compound & space group & method & DOS effective mass md* of the conduction band [m_0] & Nc at 300 K [cm^-3] & E_CB2 − E_CB1 [eV] & mh* [m_0] & hole DOS effective mass [m_0] & valence-band effective DOS at 300 K [cm^-3] \\
\hline
SrPb2B2O6 & P-3 & r2SCAN+rVV10 & 3.2 & 1.5e+20 & 0.96 & 4.1 & 12 & 1.1e+21 \\
Aurivillius-phase Ti3Bi2La2O12 & - & r2SCAN & 1.1 & 2.8e+19 & 0.26 & 2.0 & 3.1 & 1.4e+20 \\